MgCdCu3Ga [P6_3mc, hexagonal] by SevenNet-l3i5 (machine-learned potential) -> enthalpy of formation -0.16 eV/atom
HfZr3Pd4Ge4 [Cm] by r2SCAN meta-GGA -> enthalpy of formation -0.85 eV/atom
MnFe3Co3 [R3m, rhombohedral] by MACE-MPA-0 (machine-learned potential) -> enthalpy of formation 0.06 eV/atom
Hg2SSe [I-42d, tetragonal] by PET-OMAD-S (machine-learned potential) -> enthalpy of formation -0.19 eV/atom
Ba4Ga6Al8SiGe [I-42m, tetragonal] by HSE06 hybrid DFT -> enthalpy of formation -0.39 eV/atom
Sc4InGaN2 [P-6m2, hexagonal] by r2SCAN meta-GGA -> enthalpy of formation -1.36 eV/atom
Ag3HfF7 [Cm, monoclinic] by SevenNet-l3i5 (machine-learned potential) -> enthalpy of formation -2.33 eV/atom
Pd5Se [C2/m, monoclinic] by WC (remark: doubtful: it includes the strain energy of another functional's geometry) -> enthalpy of formation -0.10 eV/atom
MgScZr [I4mm, tetragonal] by HSE06 hybrid DFT (remark: doubtful: it includes the strain energy of another functional's geometry) -> enthalpy of formation -0.06 eV/atom
NiCu6Ru2 [Immm, orthorhombic] by PET-OMat-S (machine-learned potential) -> enthalpy of formation 0.23 eV/atom
Nb8Ir [Fmmm, orthorhombic] by DFT (PBEsol) -> enthalpy of formation -0.19 eV/atom
CdZn3Se2Te2 [R3m] by r2SCAN meta-GGA -> enthalpy of formation -0.67 eV/atom
LaY3Ni14 [R3m] by MACE-MPA-0 (machine-learned potential) -> enthalpy of formation -0.35 eV/atom
TiNbNi2 [Imma] by TM (remark: doubtful: it includes the strain energy of another functional's geometry) -> enthalpy of formation -0.24 eV/atom
Nb2CoAl3 [P6_3/mmc, hexagonal] by DFT (PBEsol) -> enthalpy of formation -0.46 eV/atom
Zn2SnS4 [P-42m, tetragonal] by PET-MAD-S 1.6 (machine-learned potential) -> enthalpy of formation -0.76 eV/atom
Ca4In3 [R-3, rhombohedral] by DFT (PBEsol) -> enthalpy of formation -0.45 eV/atom
Ir4SiGe [Pmn2_1, orthorhombic] by MACE-MPA-0 (machine-learned potential) -> enthalpy of formation -0.28 eV/atom
Y6C2NTe3 [C2/m] by r2SCAN meta-GGA -> enthalpy of formation -1.31 eV/atom
β-triberyllium dinitride by r²SCAN+D3(BJ)-ATM -> enthalpy of formation -1.21 eV/atom; vs measured: formation enthalpy -1.184 eV/atom (hexagonal, 298.15 K)
V2Pd3 [I4/mmm] by r2SCAN meta-GGA -> enthalpy of formation -0.23 eV/atom
Mg3PdAl3Sn2 [P-62m] by r2SCAN meta-GGA -> enthalpy of formation -0.29 eV/atom
TaWS3Se [Pm], sheet, 1 layer by MACE-MPA-0 (machine-learned potential) (remark: doubtful: it includes the strain energy of another functional's geometry) -> enthalpy of formation -0.88 eV/atom
MgHg4STe4 [Imm2, orthorhombic] by DFT (PBEsol) -> enthalpy of formation -0.32 eV/atom
Pd3Ag2S [P4_132, cubic] by DFT (PBEsol) -> enthalpy of formation -0.21 eV/atom
K5LiSb2 [R-3m] by HSE06 hybrid DFT (remark: doubtful: it includes the strain energy of another functional's geometry) -> enthalpy of formation -0.49 eV/atom
Mn2Fe2PdNi5 [Pmmm, orthorhombic] by DFT (PBEsol) -> enthalpy of formation 0.01 eV/atom
AuHf [P4/nmm, tetragonal] by r2SCAN meta-GGA -> enthalpy of formation -0.60 eV/atom
Au2Sn3 [R-3c, rhombohedral] by DFT-LDA (remark: doubtful: it includes the strain energy of another functional's geometry) -> enthalpy of formation -0.15 eV/atom
Ag3Pd3InSb [Imm2, orthorhombic] by optB88-vdW (remark: doubtful: it includes the strain energy of another functional's geometry) -> enthalpy of formation -0.16 eV/atom
Ba2CuAgF12 [C2/m, monoclinic] by DFT-LDA (remark: doubtful: it includes the strain energy of another functional's geometry) -> enthalpy of formation -2.40 eV/atom
Pt2Ag3 [I4/mmm] by SevenNet-0 (machine-learned potential) -> enthalpy of formation 0.02 eV/atom